formula & symmetry & system & theory & result \\
\hline
rhombohedral PbIn$_2$CoO$_6$ & R3 & - & CHGNet 0.3.0 (machine-learned potential) & G$_{VRH}$ 37.65 GPa; aggregate Young's modulus Y (VRH) 101.2 GPa; elastic modulus C$_{11}$ 183.5 GPa; elastic modulus C$_{12}$ 103.3 GPa; elastic modulus C$_{13}$ 73.98 GPa; elastic modulus C$_{33}$ 128.2 GPa \\
GaAl2Bi3 & P3m1 & - & PET-OMat-S (machine-learned potential) & G$_{VRH}$ 20.46 GPa; aggregate Young's modulus Y (VRH) 51.80 GPa; elastic modulus C$_{11}$ 65.55 GPa; elastic modulus C$_{12}$ 25.29 GPa; elastic modulus C$_{13}$ 18.18 GPa; elastic modulus C$_{33}$ 77.84 GPa \\
IrTl2SbO8 & Cmmm & - & MACE-MPA-0 (machine-learned potential) & G$_{VRH}$ 41.17 GPa; aggregate Young's modulus Y (VRH) 110.1 GPa; polycrystalline Poisson's ratio ν (Hill average) 0.337; longitudinal wave speed c$_L$ in a polycrystal 4.416 km s⁻¹; transverse wave speed c$_T$ in a polycrystalline solid 2.189 km s⁻¹; Θ$_D$ (elastic) 305.7 K \\
orthorhombic CdCa$_2$O$_3$ & Immm & on the lattice of Ca2MgO3 & MACE-MPA-0 (machine-learned potential) & G$_{VRH}$ 78.63 GPa; aggregate Young's modulus Y (VRH) 203.1 GPa; polycrystalline Poisson's ratio ν (Hill average) 0.291; longitudinal wave speed c$_L$ in a polycrystal 7.141 km s⁻¹; transverse wave speed c$_T$ in a polycrystalline solid 3.874 km s⁻¹; Θ$_D$ (elastic) 551.5 K \\
CsCl-type NpTe & - & - & MACE-MPA-0 (machine-learned potential) & G$_{VRH}$ 34.56 GPa; aggregate Young's modulus Y (VRH) 88.52 GPa; elastic modulus C$_{11}$ 109.6 GPa; elastic modulus C$_{12}$ 46.16 GPa; elastic modulus C$_{44}$ 36.60 GPa; polycrystalline Poisson's ratio ν (Hill average) 0.281 \\
orthorhombic Co$_5$Si & Cmmm & - & MACE-MPA-0 (machine-learned potential) & G$_{VRH}$ 92.75 GPa; aggregate Young's modulus Y (VRH) 242.6 GPa; polycrystalline Poisson's ratio ν (Hill average) 0.308; longitudinal wave speed c$_L$ in a polycrystal 6.335 km s⁻¹; transverse wave speed c$_T$ in a polycrystalline solid 3.337 km s⁻¹; Θ$_D$ (elastic) 503.7 K \\
tetragonal Al$_2$GaFe$_3$ & P4/mmm & - & MACE-MPA-0 (machine-learned potential) & G$_{VRH}$ 72.30 GPa; aggregate Young's modulus Y (VRH) 182.5 GPa; elastic modulus C$_{11}$ 165.2 GPa; elastic modulus C$_{12}$ 112.2 GPa; elastic modulus C$_{13}$ 104.9 GPa; elastic modulus C$_{33}$ 176.7 GPa \\
orthorhombic RhTa & Pmma & - & SevenNet-l3i5 (machine-learned potential) & G$_{VRH}$ 37.41 GPa; aggregate Young's modulus Y (VRH) 106.6 GPa; maximum zone-centre phonon frequency ω$_{max}$ of the modelled cell 190.6 1/cm; polycrystalline Poisson's ratio ν (Hill average) 0.425; longitudinal wave speed c$_L$ in a polycrystal 4.426 km s⁻¹; transverse wave speed c$_T$ in a polycrystalline solid 1.598 km s⁻¹ \\